Simulation summary

r2SCAN predicts that Ru4CrV3 (space group Im-3m) (remark: doubtful) has a bulk elastic modulus of 248 GPa.
PET-MAD-S 1.6 (machine-learned potential) predicts that ordered Cd0.6Hg0.4S0.8Te0.2 (space group Imm2) has a bulk elastic modulus of 53 GPa.
PBEsol predicts that Ba2ScAuO6 (space group Fm-3m) has a bulk elastic modulus of 152 GPa.
PBEsol predicts that NbTaHf (space group Imma) has a bulk elastic modulus of 162 GPa.
PBEsol predicts that ScLaO2S (space group P4mm) has a bulk elastic modulus of 99 GPa.
PBEsol gives Zn2Pt4Y3Ca (space group C2) a bulk elastic modulus of 113 GPa.
MACE-MPA-0 (machine-learned potential) predicts that CdPb4Se2Te3 (space group R3m) has a bulk elastic modulus of 41 GPa.
PBEsol predicts that InTi2Sb3 (space group P-4m2) has a bulk elastic modulus of 94 GPa.
PBEsol predicts that HgCu2Br3I (space group P1) has a bulk elastic modulus of 19 GPa.
PBEsol gives Ag2HgSiS3Te (space group Cm) a bulk elastic modulus of 49 GPa.
PBEsol predicts that AgCaSb (space group P63mc) has a bulk elastic modulus of 58 GPa.
PBEsol predicts that Ni6Ru3W2Mo (space group C2/m) has a bulk elastic modulus of 288 GPa.
PBEsol predicts that Zn2RuSc2 (space group I4/mmm) has a bulk elastic modulus of 107 GPa.
PET-OMAD-S (machine-learned potential) predicts that ordered HgSe0.6Te0.4 (space group R3m) has a bulk elastic modulus of 45 GPa.
PBEsol gives GaMg2 (space group P-62m) a bulk elastic modulus of 48 GPa.
PET-OMat-S (machine-learned potential) gives CsKRb2Mg4As4 (space group I4mm) a bulk elastic modulus of 21 GPa.
SevenNet-l3i5+D3(BJ) (machine-learned potential) gives SrZnC2O6 (space group R-3) a bulk elastic modulus of 87 GPa.
PET-MAD-S 1.6+D3(BJ) (machine-learned potential) gives ordered Cd0.5Zn0.5SiP2 (space group I-4) a bulk elastic modulus of 83 GPa.
PBEsol predicts that CdSb2 (space group P43212) has a bulk elastic modulus of 38 GPa.
PET-OMAD-S (machine-learned potential) predicts that ordered Sc0.125In0.75Ga0.125N (space group P3m1) has a bulk elastic modulus of 140 GPa.
HSE06 predicts that ordered BaSrZn0.5Cd0.5 (space group Amm2) has a bulk elastic modulus of 15 GPa.
rVV10 gives W3NbO8 (space group R3m) a bulk elastic modulus of 108 GPa.
PBEsol predicts that VZr2C2N (space group I4/mmm) has a bulk elastic modulus of 247 GPa.
GFN1-xTB (tight binding) gives ordered CGe0.5Si4.5 (space group P3m1) a bulk elastic modulus of 93 GPa.